Computed values

## a free-standing (101) film of 4 cation layers cut from polar orthorhombic (Pca21) HfO2, polar axis c, with 3 H2O taken up on each face and 1 × (H⁺ taken off on the positive face and H⁺ added on the negative face) per 36 Å² cell
r2SCAN+rVV10 results
remark: not checked against measurements
⟨M–O⟩ bond length of 3-coordinated O at the positive polar (P⁺) termination: 2.08 angstrom
avg. Bader charge of O (CN = 3, +P surface): -1.32 e
avg. OH–cation bond length (OH bound to 1 cation, positive polar face): 1.99 angstrom
Bader charge averaged over OH species bonded to 1 cation at the surface with positive bound charge: -0.67 e
mean metal–OH distance for OH bonded to 2 metal atoms at the positive polar face: 2.18 angstrom
average Bader charge of OH coordinated to 2 cations on the positively polarized surface: -0.69 e

## polar orthorhombic (Pca21) Hf₀.₅Zr₀.₅O₂ with Mg on 3.12% of the cation sites and compensating vacancies on 1.56% of the O sites, (111)-oriented film at +1% biaxial strain, single Zr₁₆Hf₁₅MgO₆₃ special quasirandom structure
DFT (r2SCAN) results
remark: not checked against measurements
one third of the trace of the static dielectric tensor at fixed strain: 24.8
static dielectric constant normal to the film at fixed strain: 24.1
average high-frequency dielectric constant ε_∞: 4.80
ε_aa(0) at fixed strain, a being the long axis: 20.8
static dielectric constant along b at fixed strain: 26.7
low-frequency dielectric constant along [001], the polar axis, at constant strain: 26.8

## diamond cubic Si, Au_Si
hybrid DFT (HSE06) results
remark: spin-orbit coupling matters here, and is left out; less sure for a partly filled d or f shell
(0/+) defect level above the top of the valence band: 0.33 eV
(0/+) defect level below the bottom of the conduction band: 0.81 eV
(-/0) defect level above the top of the valence band: 0.71 eV
(-/0) defect level below the bottom of the conduction band: 0.43 eV
lab value: Si (Fd-3m): defect level above the valence band = 0.35 eV (for Au, donor), defect level below the conduction band = 0.77 eV (for Au, 300 K, donor), defect level above the valence band = 0.62 eV (for Au, acceptor, substitutional), defect level below the conduction band = 0.55 eV (for Au, acceptor)

## interstitial Mg in amorphous InGaZnO₄, +2 charge state, average over supercells
PBEsol on r2SCAN geometries results
remark: not checked against measurements; a learned potential made the glass
ΔE‡ for 10 Å migration from the lowest-energy site: 2.24 eV

## am-InGaZnO₄, In atom (neighbours O at 2.09, 2.11, 2.17, 2.19 and 2.24 Å; nearest metal Ga at 2.93 Å; 2.75 Å from the defect) at interstitial H (charge 0; as H on metal; nearest metals Zn at 1.7 Å, Ga at 2.4 Å, In at 2.7 Å, Zn at 2.8 Å and Ga at 2.9 Å)
DFT (r2SCAN) results
remark: a learned potential made the glass; the structure isn't a minimum in HSE06; this method's Ga and In couplings were 30 to 70% too small in two measured radicals; the isotropic part lacks core polarization; this form is never the stable one in HSE06
A_iso(¹¹⁵In): -49.1 MHz
smallest-magnitude principal value of the ¹¹⁵In hyperfine tensor: -47.6 MHz
principal value of A(¹¹⁵In) with the second-largest magnitude: -48.2 MHz
largest-magnitude eigenvalue of the In-115 hyperfine matrix: -51.6 MHz

## thermal ALD of NiSi on Ni/Si-terminated NiSi(111) from NiCp2, then SiH3Cl, doses: 10 Pa for 2 s then 100 Pa for 10 s, with 5 s purges
a mean-field microkinetic model on rev-vdW-DF2 (worse than guessing on published processes) results
remark: this model missed its lab check; the model has no sink for the precursor's carbon, so any that stays limits growth; no growth of NiSi; that may be false, as this functional puts deposition too far uphill
net GPC (Ni, 100 °C): 0.00 atoms/nm²
net GPC (Si, 100 °C): 0.00 atoms/nm²

## reaction intermediate of TiBr₄ + BCl₃ → TiBr₃Cl + BBrCl₂ (ligand exchange, gas phase), spin singlet, original and newly formed bonds coexisting
ωB97M-V//ωB97X-D3(BJ) results
remark: not checked against measurements
relative enthalpy at 298 K (vs. separated reactants): 39.0 kJ mol⁻¹

## fluorinated α-Al₂O₃(0001) (15.3 bridging F/nm²) after adsorption of 1.5 HF/nm², 1.37 nm² supercell
rev-vdW-DF2//r2SCAN+rVV10 results
remark: a rebuilt layer, which a real surface needn't reach
ΔV_vac relative to the unmodified surface, referenced to the bulk-like potential in the slab interior: -0.69 eV

## α-GaN, Li_Ga–Hᵢ complex, N↑ − N↓ equivalent to 2 μB at q = +1 and 1 μB at q = 0
hybrid DFT (HSE06) results
mass-weighted displacement ΔQ between charge states +1 and 0: 1.89 amu^½ Å
largest atomic displacement between the +1 and 0 charge states: 0.16 angstrom

## BF* dissociation to B* and F* on the Mo(321) surface
optB88-vdW//rev-vdW-DF2 results
remark: the same calculation in rev-vdW-DF2 missed its lab check
E_a from the adsorbed reactant: 0.63 eV

## the gas-phase dissociative ionization e⁻ + Zr(MeCp)2Me(OMe) → Zr(MeCp)2(OMe) + CH3⁺ + 2 e⁻
ωB97M-V//ωB97X-D3(BJ) results
remark: not checked against measurements
0 K thermochemical limit for the reaction: 12.28 eV

## dissociation of adsorbed CH₃CHCHC into adsorbed CH₂CHCHC and H on the Co/Si-terminated CoSi(100) surface
RPBE//rev-vdW-DF2 results
E_a from the adsorbed reactant: 1.26 eV

## gas-phase reaction HfCl3(NiPr2) → HfCl3 + NiPr2
a collision-limit estimate on CCSD(T)//PBE0-D3(BJ) results
remark: not checked against measurements
upper-bound log10 k(p→∞) at 200 °C, with k in s⁻¹: -26.1
upper-bound log10 k(p→∞) at 300 °C, with k in s⁻¹: -18.0
upper-bound log10 k(p→∞) at 400 °C, with k in s⁻¹: -12.4

## NH₃ adsorbed on Ir(111) with an F precoverage of 7.8 nm⁻², supercell area of 1.03 nm²
r2SCAN+rVV10//rev-vdW-DF2 results
remark: the same calculation in rev-vdW-DF2 missed its lab check on clean surfaces
adsorption energy E_ads (negative = bound): -3.01 eV
shift in adsorption energy vs. the clean surface (positive if weaker): -1.54 eV

## 4H-SiC (P63mc), P on C's site next to interstitial H, 4H polytype, charge 0, Cs symmetry, local vibrational mode: the 2nd highest of 3
PBEsol at r2SCAN's lattice results
harmonic vibrational frequency: 1410 cm-1

## amorphous In-Zn oxide (In:Zn = 1:3), Zn atom (bonded to 4 O at 1.90 to 2.05 Å) (the lower in coupling of 2 such), defect-free, quenched sample 3
r2SCAN with semicore states results
remark: such values missed their lab check; a learned potential made the glass
⁶⁷Zn NQCC (C_Q): -26.9 MHz